DFT results

Within r²SCAN, an O atom (bonded to 3 Ga; 2.66 Å from the defect) at an O vacancy with one H 2.1 Å away (charge -1; as H on metal; the missing O was bonded to 3 Ga; the metals nearest to the vacant site are Ga at 1.5 Å, Ga at 1.7 Å, Ga at 2.5 Å, Ga at 3.5 Å and Zn at 3.5 Å) in a-GaZnO (Ga:Zn = 5:1) (remark: not checked against measurements; a learned potential made the glass; metals trap two of the electrons; without the cell's charged background, about 0.2 eV higher per unit of positive charge; with the core hole its sign may differ) is found to have an initial-state O 1s binding-energy shift (relative to its element's mean in the defect-free film) of -0.38 eV and an initial-state O 1s binding-energy shift (relative to the same atom without the defect) of -0.11 eV.

An O atom (bonded to 4 In; 2.79 Å from the defect) at an O vacancy (charge 0; the missing O was bonded to 3 In; nearest metals In at 1.5 Å, In at 1.9 Å, In at 2.7 Å, In at 2.8 Å and Zn at 2.9 Å) in a-InZnO (In:Zn = 5:1) was studied in r²SCAN (remark: not checked against measurements; a learned potential made the glass; with the core hole its sign may differ), where its initial-state O 1s binding-energy shift (relative to its element's mean in the defect-free film) equals 0.42 eV and its initial-state O 1s binding-energy shift (relative to the same atom without the defect) equals -0.04 eV.

Within r²SCAN, an O atom (bonded to 3 In and 1 Zn; to 3 In without the defect; 3.24 Å from the defect) at an O vacancy (charge 0; the missing O was bonded to 1 In and 2 Ga; nearest metals Ga at 1.6 Å, Ga at 1.6 Å, In at 2.9 Å, Ga at 3.1 Å and Zn at 3.1 Å) in amorphous oxide with a metal composition of In:Ga:Zn = 1:2:1 (remark: not checked against measurements; a learned potential made the glass; with the core hole its sign may differ) is found to have an initial-state O 1s binding-energy shift (relative to its element's mean in the defect-free film) of -0.65 eV and an initial-state O 1s binding-energy shift (relative to the same atom without the defect) of 0.28 eV.

An O atom (bonded to 3 Ga; 2.52 Å from the defect) at an O vacancy with one H 4.4 Å away (charge +1; as H on metal; the missing O was bonded to 2 Ga and 1 Zn; the metals nearest to the vacant site are Ga at 1.8 Å, Ga at 2.0 Å, Zn at 2.7 Å, Zn at 2.9 Å and Zn at 3.2 Å) in a-InGaZnO4 (cooling rate 3 K/ps) was studied in r²SCAN (remark: not checked against measurements; a learned potential made the glass; without the cell's charged background, about 0.2 eV higher per unit of positive charge; with the core hole its sign may differ), where its initial-state O 1s binding-energy shift (relative to its element's mean in the defect-free film) equals 0.26 eV and its initial-state O 1s binding-energy shift (relative to the same atom without the defect) equals -0.09 eV.